First-principles data

rhombohedral Sc4O3S3 [R32] / SevenNet-l3i5 (machine-learned potential) / V/N 16 A^3/atom
FeCoNi, (100) film, ~12 Å slab cut parallel to {0001} of the hexagonal parent structure, with Pt occupying the outermost Co sites / DFT (PBE) / theoretical bandgap 0.0 eV
tetragonal Ba2ZrSnO6 [P4/mmm] / DFT (PBEsol) / unit cell dimension a 4.165 Å / lattice constant c 8.260 Å
orthorhombic HgLiTe [Pnma] / DFT (PBE) / V/N 24 A^3/atom
Pt2Ni [P-3m1], (0001) surface, 12.9 Å film / DFT (LDA) / electronic density of states near the Fermi level (within about 0.2 eV) 1.676 states/eV per atom / DOS spin polarization near E_F -51.43 % / max. atomic spin moment m_s 0.861 Bohr magnetons
PtCu [R-3m], (10-11) surface, 4.6 Å film / MEAM (force field) / specific surface energy 1.7 J m⁻²
As2Te3, neutral vacancy on the tellurium sublattice (site 2 of 2) in a sheet, Te-rich limit, 30-atom supercell / PET-OMat-S (machine-learned potential) / formation enthalpy 0.6 eV
alpha-SnO [P4/nmm], sheet, 2 layers / vdW-DF-cx / theoretical E_g (direct) 2.167 eV [experiment: bulk SnO (P4/nmm): smallest direct gap = 2.27 eV]
Zn2Sn3O8 [P63mc] / PW91 (remark: doubtful: it includes the strain energy of another functional's geometry) / ΔH_f -1.5 eV/atom
monoclinic In4Sn (010) [C2/m], film thickness 5.3 Å / DFT (PBE) / specific surface energy 0.4 J m⁻²
trigonal AuYS2 (11-20) [P3m1], film thickness 11.0 Å / revPBE (remark: doubtful: it includes the strain energy of another functional's geometry) / specific surface energy 0.2 J m⁻²
w-BN (10-10) [P63mc], film thickness 19.9 Å / HSE06@PBE / electron affinity χ 2.0 eV [experiment: BN (cubic, F-43m): electron affinity = -0.3 eV]
α-LiAlO2 [R-3m], neutral Li vacancy, 52-atom cell / DFT (PBEsol) / average outward breathing displacement of the defect's nearest neighbours 0.055 Å / maximum displacement of a host atom from its unrelaxed position 0.094 Å
orthorhombic ScTaB4 [Pmmm], neutral hydrogen at an interstitial site, 24-atom supercell / DFT (PBEsol) / electronic density of states near the Fermi level (within about 0.4 eV) 0.139 states/eV per atom
LiAlS2 [R3m], (11-20) surface, 5.7 Å film / PBE+D3(BJ) / ionisation energy 6.2 eV
monoclinic Na2CO3 [C2/m] / DFT (PBE) / conduction-band effective mass 0.62 m₀
trigonal Ta2Nb2CN3 [P3m1], neutral vacancy on the tantalum sublattice (next to 3 C and 3 N), relative to the pure elements, supercell of 32 atoms / DFT (PBE) / formation enthalpy 3.8 eV
orthorhombic HfSnO4 [Cmmm], fluorine substitutional on oxygen (next to 1 Hf and 2 Sn), site fraction 1/16 / DFT (PBEsol) / unit cell dimension a 6.798 Å / cell length b 6.894 Å / lattice constant c 3.234 Å / doped-site bond distance d_avg, averaged over the 3 nearest neighbours 2.253 Å / relative variation of the volume per atom 2.099 %
monoclinic PdNiSi2 (010) [P21/m], film thickness 10.1 Å / DFT (LDA) / mean nearest-neighbour (NN) spacing 2.270 Å / film thickness measured between the outermost atomic centers 8.309 Å / minimum interatomic distance 2.181 Å
tetragonal LiMnAs (100) [P4/nmm], film thickness 3.8 Å / DFT (PBEsol) (remark: not the ground state) / electronic density of states near the Fermi level (within about 0.2 eV) 0.676 states/eV per atom / DOS spin polarization near E_F -26.84 % / max. atomic spin moment m_s 3.003 Bohr magnetons
Sr2CaF6 [P-3m1], (11-20) surface, 5.9 Å film / DFT (LDA) / ionisation energy 6.6 eV
NbMoS2Se2 [P-6m2], P substituting for Se, 1 in 8 / GFN1-xTB (tight binding) / electronic density of states near the Fermi level (within about 0.4 eV) 0.623 states/eV per atom
TiO2, (001) film, thickness ~9 Å, S replacing the outermost O atoms / PW91 / theoretical E_g (direct) 2.183 eV
monoclinic HfTi2Co3Ge2Si [Pm] / DFT (PBEsol) / V/N 14 A^3/atom